Task: estimate the r2SCAN+rVV10 with HSE06 band edges result for a film of rock-salt MgO(100) on rhombohedral KHoS<sub>2</sub>(0001), lattice match 2 (remark: 4f levels left out).
Answer: valence offset (film less substrate) -3.79 eV and conduction offset (film less substrate) -0.277 eV

Q: What does r2SCAN+rVV10 with HSE06 band edges give for Fm-3m SrO(100) on Immm Rb2PtS2(001)?
A: The valence offset (film less substrate) is -1.37 eV and the conduction offset (film less substrate) is 0.997 eV.

Task: estimate the r2SCAN+rVV10 with HSE06 band edges result for a film of trigonal SiO<sub>2</sub>(10-10) on wurtzite-derived Mg<sub>2</sub>PN<sub>3</sub>(100).
Answer: valence offset (film less substrate) -3.43 eV and conduction offset (film less substrate) -0.720 eV

Q: What does r2SCAN+rVV10 with HSE06 band edges give for a film of ferroelectric orthorhombic HfO<sub>2</sub>(100) on orthorhombic GeAsSe(001)?
A: The valence offset (film less substrate) is -1.85 eV and the conduction offset (film less substrate) is 1.91 eV.